r2SCAN+rVV10 gives Sr2SnBi4 (I4/mmm) a DOS at the Fermi level (SOC included) of 0.48 per eV per atom.
r2SCAN predicts that Li2AgIn8 (P4/mmm) has a width of the hyperbolic frequency range of 0.00 eV and an average interband contribution to Im(ε) in the 800–2500 nm range of 62.
r2SCAN shifted to the HSE06 gap predicts that RbAsF4 (P21) has a refractive index in the long-wavelength limit of 1.50, an ε∞ of 2.26, an index of refraction n for 589 nm light of 1.52, an optical birefringence (λ → ∞) of 0.070, an optical anisotropy Δn (589 nm) of 0.073 and an Abbe number Vd of 51.
r2SCAN+U+rVV10 predicts that InTiI4 (C2/m) has a mh* (6° from c) of 0.20 m₀, a hole effective mass along b of 0.79 m₀ and a hole effective mass at 6° from the normal to the bc plane of 2.2 m₀.
r2SCAN predicts that BaLa5Sn3 (P63/mcm) has a magnetic moment per atom of 0.44 μB per atom.
r2SCAN gives Ti2SiN (P63/mmc) a reflectance at 450 nm of 50 %, a reflectance at 550 nm of 53 %, a reflectance at 633 nm of 49 % and a reflectance at 650 nm of 49 %.
r2SCAN predicts that Y3NiIn2Ga3 (P-62m) has a reflectance at 450 nm of 50 %, a reflectance at 550 nm of 54 %, a reflectance at 633 nm of 49 % and a reflectance at 650 nm of 50 %.
HSE06 predicts that Ba2LaF7 (P21/c) has a theoretical band gap Eg of 8.79 eV.
HSE06 predicts that K2NaH3 (P-3m1) has a theoretical band gap Eg of 4.47 eV.
r2SCAN+rVV10 gives TlCrP2Se7 (C2) a number of electrons in occupied 6s states per Tl atom of 2.0, a band center ε_6s − E_VBM of occupied Tl states of -4.60 eV, a number of electrons in occupied 6p states per Tl atom of 0.8, a number of electrons in occupied 3d states per Cr atom of 4.7, a band center ε_3d − E_VBM of occupied Cr states of -1.82 eV and a number of electrons in occupied 3p states per P atom of 3.0.
r2SCAN gives NbNi6Te2 (I4mm) a theoretical band gap Eg of 0.00 eV.
r2SCAN+U predicts that CsCrF4 (P-62m) has a ∂Eg/∂p of 3.3 meV/GPa, a theoretical bandgap volume deformation potential αV of -0.10 eV, a theoretical volume deformation potential of the minimum direct band gap of -0.10 eV, a logarithmic derivative of the magnetic moment with respect to volume of 0.03 and a bulk modulus (K) of 32.1 GPa.
r2SCAN gives monoclinic UFeGe a mean atomic volume of 18.0 A^3/atom.
r2SCAN gives TlPt2Se3 (P-3m1) a density of states effective mass for electrons of 0.73 m₀, a 300 K effective density of conduction-band states NC of 1.6e+19 cm^-3, a CB1–CB2 separation of 0.36 eV, a hole effective mass of 0.34 m₀, a hole DOS mass mdh of 0.78 m₀ and an effective density of states in the valence band at 300 K of 1.7e+19 cm^-3.
r2SCAN gives Ca2CoPt4Ge3 (P-4m2) an ωp of 3.35 eV, a r.m.s. Fermi speed of 3.69 ×10⁵ m/s, a bulk resistivity × electron mean free path of 17.4 ×10⁻¹⁶ Ω m², a ħω_p,min of 1.94 eV, a largest principal plasma frequency of 3.87 eV and a ρλ product along the best axis of 12.9 ×10⁻¹⁶ Ω m².
r2SCAN+rVV10 predicts that PbSnTe2 (P4/mmm) has a number of electrons in occupied 6s states per Pb atom of 1.9, a band center ε_6s − E_VBM of occupied Pb states of -8.36 eV, a number of electrons in occupied 6p states per Pb atom of 1.8, a number of electrons in occupied 5s states per Sn atom of 1.9, a band center ε_5s − E_VBM of occupied Sn states of -6.67 eV and a number of electrons in occupied 5p states per Sn atom of 1.9.
r2SCAN+U+rVV10 predicts that NiHI3 (P-1) has an absolute local spin moment on Ni including SOC of 1.52 μB.
r2SCAN gives Mg4InSn (P4/mmm) a shortest Mg–In bond length of 2.93 Å and a shortest Mg–Sn bond length of 2.94 Å.
r2SCAN predicts that Ba2AuAl7 (P-4m2) has a mean Bader atomic volume of barium of 26.4 Å^3, a mean Bader atomic volume of gold of 32.2 Å^3 and a mean Bader atomic volume of aluminum of 21.2 Å^3.
r2SCAN gives AgGa (P-6m2) a number of electrons in occupied 4d states per Ag atom of 9.8, a centroid of the occupied Ag 4d PDOS (EF = 0) of -5.51 eV, a number of electrons in occupied 4s states per Ga atom of 1.3, a centroid of the occupied Ga 4s PDOS (EF = 0) of -6.20 eV, a number of electrons in occupied 4p states per Ga atom of 2.2 and a centroid of the occupied Ga 4p PDOS (EF = 0) of -4.10 eV.
r2SCAN+U gives Ca(VO)2(PO4)2·4H2O (P1) a Curie transition temperature of 1.1 K, a mean-field ordering temperature of 3.4 K, a θCW of 3.4 K, a bandwidth of spin-wave excitations of 5.9 meV, a stiffness constant D in the magnon dispersion E = Dq² of 1.7 meV Å² and an exchange stiffness constant Aex of 0.01 pJ/m.
r2SCAN+U predicts that calcium chromate(V) (Ca3Cr2O8) (C2) has a saturation magnetic polarisation Js of 0.14 T.
r2SCAN predicts that YMgRh4Ga2 (P4/mmm) has an ε2^inter(0.5 eV) of 28, an ε2^inter(0.75 eV) of 30, an ε2^inter(1 eV) of 26, an ε2^inter(1.25 eV) of 25, an ε2^inter(1.5 eV) of 24 and an ε2^inter(2 eV) of 23.
HSE06 gives Sr3Al2Bi4 (C2/c) a theoretical direct gap Eg^dir of 0.63 eV, a theoretical electronic band gap Eg with SOC included of 0.17 eV and a theoretical smallest direct gap including spin–orbit coupling (SOC) of 0.17 eV.
r2SCAN predicts that SrCa2 (P-3m1) has a mean atomic volume of 47.3 A^3/atom.
r2SCAN gives V6NiAs (Pm-3) a principal component of the electric field gradient at the vanadium site of -3.11 ×10²¹ V/m², a vanadium electric field gradient (EFG) asymmetry parameter of 0.16, a V quadrupolar coupling magnitude of 3.91 MHz, a max. NQR freq. (V) of 0.835 MHz, a principal component of the electric field gradient at the nickel site of 0.00 ×10²¹ V/m² and a principal component of the electric field gradient at the arsenic site of 0.00 ×10²¹ V/m².
r2SCAN gives La6Fe2In (Immm) a nearest-neighbour Fe–Fe distance of 2.28 Å, a shortest La–Fe bond length of 2.98 Å and a shortest La–In bond length of 3.28 Å.
r2SCAN+U predicts that FrEu2Cr2F11 (I4/mmm) has a shortest Cr–F bond length of 1.90 Å, a shortest Eu–F bond length of 2.63 Å and a shortest Fr–F bond length of 3.08 Å.
r2SCAN predicts that ν-europium borate has a conduction-band effective mass of 12.00 m₀.
r2SCAN predicts that Ti2RhPd (P4/mmm) has a real part of the dielectric function at 633 nm of -3.7 and an imaginary permittivity ε″ at 633 nm of 18.
r2SCAN predicts that Ta4GeSi (P4/mcc) has a Ta 5d partial density of states at the Fermi level per eV per Ta atom of 0.70, a Ge 4s partial density of states at the Fermi level per eV per Ge atom of 0.007, a Ge 4p partial density of states at the Fermi level per eV per Ge atom of 0.078 and a Si 3p partial density of states at the Fermi level per eV per Si atom of 0.050.
r2SCAN predicts that RhPdCu6 (P4/mmm) has a resistivity–mean free path product along the worst axis of 9.60 ×10⁻¹⁶ Ω m².